- BaMg₂O₃ (P3̄m1, trigonal): r²SCAN conduction-band effective mass 0.61 mₑ
- Ca3Ag (Pm-3m): HISS electronic DOS in a window of about ±0.2 eV centered on the Fermi energy 0.679 states/eV per atom, average vF 4.155 10⁵ m/s
- BaO₅SiSr₂ (Fmmm, orthorhombic): PBEsol V/N 14.8 Å³/atom
- AlC₂Ta (P4/mmm, tetragonal), cell parameters taken from HfAlC₂: PBEsol electronic DOS in a window of about ±0.2 eV centered on the Fermi energy 0.258 states/eV per atom, average vF 4.831 10⁵ m/s
- Ga₄In₃P₇ (R3m, rhombohedral), cell parameters taken from In₃Ga₄As₇: r²SCAN calculated lowest direct bandgap 0.594 eV
- ordered Mg₀.₄Cd₀.₆Se₀.₂Te₀.₈ (R3m, rhombohedral), +1.6% isotropic strain within the (101̄0) plane: PBEsol wavenumber of the lowest-lying optical phonon at the Brillouin zone centre (negative if imaginary) 21.05 1/cm
- ordered Mg₀.₃₇₅Hg₀.₆₂₅S₀.₆₂₅Te₀.₃₇₅ (P3m1, trigonal): PET-OMat-S (machine-learned potential) V/N 29.1 Å³/atom
- strontium pyrotantalate (Cmcm, orthorhombic), sheared by +1.12% between the [100] and [001] axes: evGW0@r2SCAN calculated band gap 5.03 eV; vs experiment: unstrained Sr2Ta2O7 (Cmcm): band gap = 4.6 eV (powder)
- SScTi (P4/nmm, tetragonal): HSE06 net spin moment 0.27 μB per atom
- beta-dichromium nitride (P3̄1m, trigonal): BLYP electronic DOS in a window of about ±0.2 eV centered on the Fermi energy 1.040 states/eV per atom
- Hf₃InTi (Imm2, orthorhombic), under uniaxial strain of +3% in the [100] direction, other dimensions fixed: HSE06 electronic DOS in a window of about ±0.2 eV centered on the Fermi energy 0.596 states/eV per atom, strain energy 9.981 meV per atom, uniaxial normal stress (compression negative) 4.830 GPa
- Mg₃Rh₄Ta (R3̄m, rhombohedral): PBEsol electronic DOS in a window of about ±0.2 eV centered on the Fermi energy 0.283 states/eV per atom, Voigt–Reuss–Hill shear modulus 80.12 GPa, Young's modulus E in the Hill approximation 205.7 GPa, stiffness matrix element C11 273.8 GPa, stiffness matrix element C12 110.8 GPa, stiffness matrix element C13 93.31 GPa
- Al₂GeMgO₆ (R3, rhombohedral): SevenNet-0+D3(BJ) (machine-learned potential) wavenumber of the lowest-lying optical phonon at the Brillouin zone centre (negative if imaginary) 233.5 1/cm
- MoPt (P-6m2): r²SCAN wavenumber of the lowest-lying optical phonon at the Brillouin zone centre (negative if imaginary) 147.3 1/cm, phonon resistivity ρph perpendicular to c at room temperature 10.61 micro-ohm cm, phonon-limited electrical resistivity ρc at room temperature 14.43 micro-ohm cm, λep 0.714, electron MFP at room temperature 7.002 nm
- BiS₃Sb (P2₁/m, monoclinic): PBEsol V/N 24.6 Å³/atom
- Hf₂MnW₃ (R3̄m, rhombohedral): AM05 (remark: without LO-TO splitting) top zone-centre optical mode 311 1/cm